Simulation summary

With DFT (LDA), we obtain for a 2D form of GeBiSbTe4 (remark: doubtful) a CBM depth below vacuum of 4.99 eV. Calculations on a neutral Mo vacancy (site 2 of 2) in WMoN2 (P3m1) (32-atom cell) with DFT-PBE yield an average displacement of first-nearest-neighbor atoms away from the defect site of -0.022 Å and a maximum host-atom displacement of 0.148 Å. With DFT-PBE, we obtain for S on the Sb site in AgCdSb (F-43m) (1 in every 8 substituted) an average DOS within approximately ±0.4 eV of the Fermi level of 0.334 states/eV per atom. With r²SCAN+D3(BJ), we obtain for a neutral vacancy on the S sublattice (site 2 of 5) in HfSn2S5Se (P3m1) (36-atom supercell, referenced to the pure elements) (remark: doubtful) an E_form of 2.10 eV. Calculations on S on the N site (site 1 of 3) in TaNb4N5 (P-6m2) (1 in every 20 substituted) with PET-OMat-S (machine-learned potential) yield a substitution energy E_sub of 2.47 eV. With PBE+D3, we obtain for SiAl2 (P-3m1) (remark: doubtful: it includes the strain energy of another functional's geometry) an enthalpy of formation of 0.14 eV/atom. Calculations on a (11-20)-oriented GaBP2 surface (P3m1) (film 5.2 angstroms in thickness) with DFT-PBEsol yield an E_surf of 0.79 J/m2. Calculations on a 2D form of SnGeSeTe (Pm) (1-layer) with DFT (LDA) (remark: doubtful) yield a CBM depth below vacuum of 3.67 eV. With DFT-PBE, we obtain for Ga substituting for Sn in MgSnBi2 (R3m) (1 in 7) a lattice parameter a of 4.797 Å, a lattice constant c of 23.00 Å, a ⟨d⟩ from the doped site to its 4 NNs of 2.860 Å and an atomic volume change ΔΩ/Ω_0 of -0.537 %. Calculations on a (11-20)-oriented MoSiC2 surface (P3m1) (film 7.7 angstroms in thickness) with DFT-PBEsol yield a theoretical band gap of 0.00 eV. With PBE+D3(BJ), we obtain for a 2D form of BiSbS3 (R3m) (1-layer) an enthalpy of formation of -0.34 eV/atom. Calculations on a (10-10)-oriented PbCdSSe surface (P63mc) (film 7.1 angstroms in thickness) with HSE06@PBE yield a CBM depth below vacuum of 3.49 eV.